Simulation summary

## tetragonal Nb2Se (P4/nmm, tetragonal)
vdW-DF3-opt2 results
net magnetization: 0.00 Bohr magnetons per atom

## tetragonal O4SiV (I41/amd, tetragonal)
r2SCAN results
highest magnetic moment on any atom: 0.88 μ_B
spontaneous magnetization: 0.00 T
ferromagnetic stabilization energy relative to the lowest competing magnetic order: -4 meV per magnetic atom

## tetragonal dichromium boride (I4/mcm, tetragonal)
r2SCAN results
net magnetization: 0.00 Bohr magnetons per atom

## triclinic BaGa2S6Si (P1, triclinic)
r2SCANh results
ε_inf: 4.91
min. optical phonon freq. (Γ point): 59 cm-1
maximum phonon frequency ω_max at Γ (with NAC): 565 cm-1